Simulation summary

Task: estimate the HSE result for the Sn-Ca pair (SnGa–CaGa) in α-gallium(III) nitride (most stable configuration of each charge state) (remark: not checked against measurements).
Answer: relaxation volume (charge 0) 17.2 Å³, slope of the formation energy with tensile biaxial strain in the (001) plane (charge 0) -382 meV/%, slope of the formation energy with tensile strain under uniaxial stress along [100] (charge 0, minimum over orientations) -131 meV/% and slope of the formation energy with tensile strain under uniaxial stress along [100] (charge 0, maximum over orientations) -129 meV/%

Task: estimate the r2SCAN+rVV10 on rev-vdW-DF2 geometries result for an ordered monolayer of the alkene C13H27N (Si-H* + R-CH=CH2 → Si-CH2CH2R*, R = 11-aminoundecyl) on hydrogen-terminated silicon (111) surface with a single hydrogen atom on every outermost silicon atom (3.13 molecules/nm², 2 per cell) (remark: this kind of calculation missed its lab check; such changes were mostly too negative).
Answer: change in work function on coating (the step in the vacuum level, with no band bending) -1.39 eV

Task: estimate the optB88-vdW//rev-vdW-DF2 result for the reaction W((CH3)3CN)2(N(CH3)2)2(g) + BH3(g) → W(s) + BH2N(CH3)2(g) + HN(CH3)2(g) + 3 C2H4(g) + 2 HCN(g) + 2 H2(g) (remark: this method missed its lab check, putting depositions too far uphill).
Answer: electronic reaction energy 5.54 eV, reaction free energy with each gas at 1 bar (200 °C) -0.16 eV, reaction free energy with each gas at 1 bar (300 °C) -1.19 eV and reaction free energy with each gas at 1 bar (400 °C) -2.23 eV

Task: estimate the r2SCAN ΔSCF result for the Si-N pair (SiB–NB) in hexagonal boron nitride (at the measured lattice, charge +1, atom: B with 3 N at 1.42 to 1.54 Å, 2.7 Å from the defect) (remark: such values missed their lab check, which had only other elements).
Answer: core-level B 1s binding-energy shift (relative to the perfect crystal) 1.50 eV, initial-state part of the B 1s shift (relative to the perfect crystal) 1.66 eV and final-state (screening) part of the B 1s shift (relative to the perfect crystal) -0.16 eV

Q: What does r2SCAN ΔSCF on r2SCAN+rVV10 geometries give for a C atom (in C6H14N; bonded to 3 H and C; C-C 1.54 Å; one of 2 alike) of the adsorbed product of the step SiH3(NiPr2) → SiH3* + NiPr2* on clean AlN(10-10) (at a coverage of 1.08/nm²) (remark: its lab check passed, but had no case like this; the product may have lower forms)?
A: The core-level C 1s binding energy (from the vacuum level of the adsorbate-free surface, calibrated to one measured line) is 289.81 eV.

Task: estimate the r2SCAN+rVV10 result for dicobalt hexacarbonyl tert-butylacetylene adsorbed on α-cristobalite SiO2(101) with 4.9 F per nm² (adsorbed as the whole molecule, 0.61 per square nanometre).
Answer: net Bader charge on the adsorbate 0.02 e and vacuum level shift on adsorption 0.02 eV

Task: estimate the HSE result for the Si-Al pair (SiHf–AlHf) in HZO (Pc, monoclinic) (polar orthorhombic phase, Hf and Zr in alternate (001) planes, charge 0, spin 1/2, about C1 symmetry, nucleus: Si with 4 O at 1.67 to 1.70 Å, part of the defect, 2.86 Å from the atom with the most spin) (remark: a lower, rearranged state exists; the isotropic part lacks core polarization).
Answer: principal ²⁹Si hyperfine value (smallest in size) 0.52 MHz, principal ²⁹Si hyperfine value (middle in size) 1.77 MHz and principal ²⁹Si hyperfine value (largest in size) 1.78 MHz

Task: estimate the r2SCAN ΔSCF on r2SCAN+rVV10 geometries result for a Cl atom (bonded to 4 Cu of the surface) of the adsorbed product of the step WCl5 → WCl4* + Cl* on bare Cu(100) slab (at a coverage of 0.99/nm²) (remark: not checked against measurements; may be in another magnetic state; the product may have lower forms).
Answer: core-level Cl 2p3/2 binding-energy shift (relative to Cl bonded to H in gaseous HCl, after adding the adsorbate-free surface's work function) -4.50 eV, initial-state part of the Cl 2p3/2 shift (relative to Cl bonded to H in gaseous HCl, after adding the adsorbate-free surface's work function) 0.32 eV and final-state (screening) part of the Cl 2p3/2 shift (relative to Cl bonded to H in gaseous HCl, after adding the adsorbate-free surface's work function) -4.82 eV

Task: estimate the DD-PBE0 on HSE06 geometries result for Cr on the Al site (CrAl) in alpha-aluminium oxide (R-3c, rhombohedral) (charge -2, spin 5/2, about C3 symmetry, nucleus: Cr with 3 O at 2.01 Å, part of the defect and with the most spin) (remark: not checked against measurements).
Answer: quadrupole coupling eQVzz/h of ⁵³Cr -34.4 MHz

Task: estimate the LDA result for BaTiO3 (perovskite, 8 f.u. cell, 4 La in place of Ba, 4 Al in place of Ti) (single quasirandom atomic arrangement, relaxed to σij = 0) (remark: not checked against measurements).
Answer: energy relative to 0.5 perovskite BaTiO3 + 0.5 perovskite LaAlO3 148.3 meV per formula unit

Q: What does rev-vdW-DF2 give for the band of the bend of OH bonded to three Ru (mixed with the antisymmetric Ru-O stretch of OH bonded to three Ru; 2 modes per cell) at the reacting site after the step H2O → OH* + H* (H2O dissociates at a bond to H) on bare ruthenium (0001) substrate (1.0 nm² supercell) (remark: such values missed their lab check in r2SCAN+rVV10; the product may have lower forms)?
A: The harmonic wavenumber (intensity-weighted mean) is 464 cm-1.

Q: What does LAK with a full core hole on r2SCAN geometries give for an O atom (of a hydroxyl; neighbours Ga at 1.94 Å (which has 5 O), Ga at 2.02 Å (5 O); H at 0.974 Å; 0.97 Å from the defect) at interstitial H (charge +1; as a hydroxyl; nearest metals Ga at 2.4 Å, Ga at 2.5 Å, Ga at 2.9 Å, In at 3.0 Å and Ga at 3.1 Å) in a-InGaO (In:Ga = 1:5) (remark: such values missed their lab check; a learned potential made the glass; includes a lasting rearrangement of the glass)?
A: The shift of the onset of the O K-edge absorption (relative to the same atom without the defect) is 1.96 eV and the shift of the centroid of the O K-edge absorption (relative to the same atom without the defect) is 1.04 eV.

Task: estimate the DD-r2SCAN result for the C-C pair (CP–CP) in zinc-blende indium(III) phosphide (F-43m, cubic) (most stable configuration of each charge state).
Answer: lowest principal value of the elastic dipole (positive if it expands the crystal) (charge +2, Fermi level at the valence band top) -4.4 eV, middle principal value of the elastic dipole (positive if it expands the crystal) (charge +2, Fermi level at the valence band top) -1.5 eV and highest principal value of the elastic dipole (positive if it expands the crystal) (charge +2, Fermi level at the valence band top) -0.4 eV

Q: What does HSE give for the S-Al pair (SC–AlC) in diamond (carbon) (charge 0, spin 1/2, about Cs symmetry, nucleus: C with 3 C at 1.48 to 1.55 Å and 1 S at 1.71 Å, 1.71 Å from the atom with the most spin, mean of 2 alike)?
A: The principal ¹³C hyperfine value (smallest in size) is 136 MHz, the principal ¹³C hyperfine value (middle in size) is 137 MHz, the principal ¹³C hyperfine value (largest in size) is 195 MHz and the core-polarization part of the isotropic ¹³C hyperfine coupling is -19.9 MHz.

Q: What does HSE06 on r2SCAN geometries give for an In atom (bonded to 5 O; 2.86 Å from the defect) at an O vacancy holding one H (charge -1; as H on metal; the missing O was bonded to 2 In and 2 Zn; nearest metals In at 1.7 Å, Zn at 1.9 Å, In at 2.1 Å, Zn at 2.4 Å and Ga at 3.4 Å) in amorphous InGaZnO4 generated with a cooling rate of 3 K/ps (remark: such values missed their lab check, which had only other elements; a learned potential made the glass; it may ionize in a larger cell; metals trap two of the electrons, and in HSE06 such forms are almost never as stable as charge +1)?
A: The quadrupole coupling C_Q of ¹¹⁵In is -315 MHz.

Q: What does HSE06 on r2SCAN geometries give for an O atom (bonded to 2 In, 1 Ga and 1 Zn; 3.82 Å from the defect) at interstitial H (charge +1; as a hydroxyl; nearest metals Ga at 2.4 Å, Ga at 2.6 Å, In at 2.7 Å, Ga at 2.8 Å and Ga at 3.0 Å) in amorphous In-Ga-Zn oxide (In:Ga:Zn = 2:3:1) (remark: such values missed their lab check; a learned potential made the glass; the sign means little, as η is near 1)?
A: The quadrupole coupling C_Q of ¹⁷O is -2.53 MHz.